Computed values

We ran r2SCAN+rVV10 with HSE06 band edges on a film of tetragonal PdHg(101) on MoSi2-type OsAl₂(001) (remark: this method failed a lab check: a barrier's change between two metals on one substrate) and found that its n-SBH is 0.433 eV and its p-SBH is 0.601 eV.
We ran r2SCAN with HSE06 band edges on a TiSi/ZnS(110) Schottky junction (remark: this method failed a lab check: a barrier's change between two contacts on one III–V crystal; this method failed a lab check: a barrier's change between two nitrides or other such compounds on Si or Ge) and found that its n-SBH is 1.36 eV and its p-SBH is 2.00 eV.
We ran r2SCAN+rVV10 with HSE06 band edges on a film of tetragonal MoSi₂(101) on cubic La₂Hf₂O₇(110) (remark: this method failed a lab check: a barrier's change between two metals on one substrate) and found that its n-SBH is 2.43 eV and its p-SBH is 3.47 eV.
We ran r2SCAN+rVV10 with HSE06 band edges on a film of monoclinic Ni₃Sn₄(001) on cubic AlAs(100) (remark: this method failed a lab check: a barrier's change between two metals on one substrate) and found that its n-SBH is 1.09 eV and its p-SBH is 0.892 eV.
When a film of fcc Ni(100) on orthorhombic ScAlO₃(100) is calculated with r2SCAN+rVV10 with HSE06 band edges (remark: this method failed a lab check: a barrier's change between two metals on one substrate), the n-SBH is 2.40 eV and the p-SBH is 4.14 eV.
We ran r2SCAN+rVV10 with HSE06 band edges on a film of tetragonal FePt(100) on orthorhombic YAlO₃(001) (remark: this method failed a lab check: a barrier's change between two metals on one substrate) and found that its n-SBH is 3.59 eV and its p-SBH is 3.77 eV.
We ran r2SCAN+rVV10 with HSE06 band edges on Pnma Pt3Ge2(100) on Immm K2PtS2(001) (remark: this method failed a lab check: a barrier's change between two metals on one substrate) and found that its n-SBH is 0.774 eV and its p-SBH is 1.63 eV.
When a film of C49 ZrSi₂(010) on monoclinic HfZrO₄(001) [ferroelectric hafnia (100)] is calculated with r2SCAN+rVV10 with HSE06 band edges (remark: this method failed a lab check: a barrier's change between two metals on one substrate), the n-SBH is 1.14 eV and the p-SBH is 4.58 eV.
When Fm-3m Cu(100) on Fm-3m SrTe(100), fit 2 is calculated with r2SCAN+rVV10 with HSE06 band edges (remark: this method failed a lab check: a barrier's change between two metals on one substrate), the n-SBH is 0.631 eV and the p-SBH is 1.57 eV.
We ran r2SCAN+rVV10 with HSE06 band edges on Fm-3m TiN(100) on Fd-3m MgRh2O4(100) (remark: this method failed a lab check: a barrier's change between two metals on one substrate) and found that its n-SBH is 1.98 eV and its p-SBH is 1.14 eV.
We ran r2SCAN+rVV10 with HSE06 band edges on a film of hexagonal Ru(0001) on cubic InP(110), coincidence cell 4 (remark: this method failed a lab check: a barrier's change between two metals on one substrate) and found that its n-SBH is 0.0993 eV and its p-SBH is 1.28 eV. Measurements on Ru on InP find a Schottky barrier for holes of 0.57 eV ((100) face, p-type, in air).
We ran r2SCAN+rVV10 with HSE06 band edges on a film of hexagonal VB₂(10-12) on chalcopyrite AgAlTe₂(110) (remark: this method failed a lab check: a barrier's change between two metals on one substrate) and found that its n-SBH is 0.912 eV and its p-SBH is 1.05 eV.